* KLiThTe₃ in Cmcm, #63: r²SCAN+rVV10 electron mass (along a) 0.40 m_e, electron mass (along b) 0.89 m_e, electron mass (along c) 1.8 m_e
* SrAg2SiS4 in I222: r2SCAN meta-GGA electron mass (along a) 0.22 m_e, electron mass (along b) 0.31 m_e, electron mass (along c) 0.48 m_e
* Rb₂C₆O₄Br₂·2H₂O in P2₁/c, #14: r²SCAN+rVV10 electron mass (along a) 4.2 m_e
* LiAuF2 in R-3m: r2SCAN meta-GGA electron mass (in the ab plane) 3.1 m_e, electron mass (along c) 0.52 m_e
* NaCrV2O7 in C2: r²SCAN+U electron mass (at 16° from a) 4.3 m_e, electron mass (at 16° from the normal to the ab plane) 5.0 m_e, electron mass (along b) 14 m_e
* K₄As₃ in Cmcm, #63: r²SCAN+rVV10 electron mass (along a) 0.28 m_e, electron mass (along c) 1.4 m_e, electron mass (along b) 15 m_e
* TlAgTeBr₆ in P312, #149: r²SCAN+rVV10 electron mass (in the ab plane) 1.1 m_e, electron mass (along c) 0.66 m_e
* MnFeCrO₄ in P4₁22, #91: r²SCAN+U electron mass (along c) 10 m_e
* In₂Se₃ in C2/m, #12: r²SCAN+rVV10 electron mass (at 7° from the normal to the bc plane) 0.31 m_e, electron mass (at 7° from c) 0.68 m_e, electron mass (along b) 1.2 m_e; vs measured: In2Se3 (phase not stated): electron mass 0.24 m_e
* RbTlCaCl₄ in I4mm, #107: r²SCAN+rVV10 electron mass (in the ab plane) 0.69 m_e
* Ga₂Cr₄O₉ in P-3c1, #165: r²SCAN+U electron mass (in the ab plane) 2.5 m_e, electron mass (along c) 48 m_e
* CH₆ClN₂NaO₂ in Pmn2₁, #31: r²SCAN+rVV10 electron mass (along a) 0.56 m_e, electron mass (along c) 0.57 m_e, electron mass (along b) 0.62 m_e
* FeRuO4 in I41md: r²SCAN+U electron mass (in the ab plane) 16 m_e, electron mass (along c) 0.89 m_e
* CaMn(PO₄)₂ in C2/m, #12: r²SCAN+U electron mass (along b) 11 m_e, electron mass (at 41° from c) 14 m_e
* Bi₃O₄Br in Pnna, #52: r2SCAN meta-GGA electron mass (along a) 0.32 m_e, electron mass (along c) 0.35 m_e, electron mass (along b) 0.51 m_e
* C₂₆H₃₂N₂NiO₂S₄ in P-1, #2: r²SCAN+rVV10 electron mass (at 3° from a) 4.3 m_e
* Ra₂AcTaO₆ in C2/m, #12: r2SCAN meta-GGA electron mass (along b) 0.50 m_e, electron mass (at 7° from c) 0.53 m_e, electron mass (at 7° from the normal to the bc plane) 3.0 m_e
* xenotime ErPO₄: r2SCAN meta-GGA electron mass (in the ab plane) 1.1 m_e, electron mass (along c) 1.5 m_e
* K₄SrCl₆ in R-3c, #167: r²SCAN+rVV10 electron mass (in the ab plane) 0.47 m_e, electron mass (along c) 0.44 m_e
* TiOBr in Pmmn, #59: r²SCAN+U+rVV10 electron mass (along b) 0.78 m_e, electron mass (along a) 10 m_e
* Cs₂WCl₂F₄ in C2/m, #12: r²SCAN+U+rVV10 electron mass (along b) 8.5 m_e
* Li₂MnN₂ in P-3m1, #164: r2SCAN meta-GGA electron mass (in the ab plane) 1.2 m_e, electron mass (along c) 6.2 m_e
* C₂₆H₂₆N₂S₄ in P1, #1: r²SCAN+rVV10 electron mass (at 9° from the normal to the ac plane) 0.74 m_e, electron mass (at 9° from a) 1.3 m_e
* Co2(AsO4)(OH) in Pnnm: r²SCAN+U electron mass (along b) 0.44 m_e, electron mass (along a) 0.46 m_e, electron mass (along c) 0.47 m_e
* InHfTaO₆ in P-31c, #163: r2SCAN meta-GGA electron mass (in the ab plane) 0.78 m_e, electron mass (along c) 0.99 m_e
* Zn2Sn2Sb3P in C2: r²SCAN+rVV10 electron mass (at 18° from a) 0.096 m_e, electron mass (along b) 0.12 m_e, electron mass (at 18° from the normal to the ab plane) 0.16 m_e
* CsSrPdF6 in Imma: r2SCAN meta-GGA electron mass (along b) 2.7 m_e, electron mass (along c) 4.1 m_e, electron mass (along a) 6.8 m_e
* chervetite (Pb₂V₂O₇): r2SCAN meta-GGA electron mass (at 6° from a) 3.4 m_e, electron mass (along b) 5.6 m_e, electron mass (at 6° from the normal to the ab plane) 10 m_e
* ordered Ba₁.₅Sr₀.₅ReN₃ in P-3m1, #164: r2SCAN meta-GGA electron mass (in the ab plane) 1.4 m_e, electron mass (along c) 18 m_e
* CsKSiSe₂S in C2/m, #12: r²SCAN+rVV10 electron mass (at 14° from [101]) 0.70 m_e, electron mass (along b) 0.92 m_e, electron mass (at 9° from [10−1]) 4.2 m_e
* C20H10Cl2N2O2 in P-1: r²SCAN+rVV10 electron mass (at 4° from b) 1.4 m_e, electron mass (at 3° from a) 4.3 m_e, electron mass (at 2° from the normal to the ab plane) 29 m_e
* NiPt₃O₆ in Cmmm, #65: r²SCAN+U electron mass (along c) 0.81 m_e, electron mass (along b) 1.0 m_e, electron mass (along a) 1.9 m_e